Simulation summary

Within r²SCAN molecular dynamics, the recoil ejection of MoH from the surface of (110)-oriented molybdenum with 3.6 × 10¹⁴ hydrogen atoms/cm² added to its bare surface (kick along the outward normal to the group MoH as a whole with ligands that it shared with its neighbours, which has 10 Mo-Mo and 2 H-Mo bonds to the surface and whose Mo lies 1.07 Å below the highest atom, 0.84 nm² cell at 0 K) (remark: not checked against measurements) is found to have a residual outward E_k of escaped Mo (est., E_recoil = 8.011 eV) of 0.12 eV and a residual outward E_k of escaped Mo (est., E_recoil = 12.35 eV) of 4.54 eV.

Within r²SCAN molecular dynamics, the recoil ejection of Mo from the surface of monolayer of MoS2, with one top S in 16 missing (outward normal impulse on the molybdenum atom, bound to the surface via 6 sulfur neighbors and recessed 1.55 Å from the highest atom, 1.40 nm² simulation cell at 0 K) (remark: not checked against measurements) is found to have a residual outward E_k of escaped Mo (est., E_recoil = 22.94 eV) of 0.36 eV and a residual outward E_k of escaped Mo (est., E_recoil = 24.2 eV) of 1.71 eV.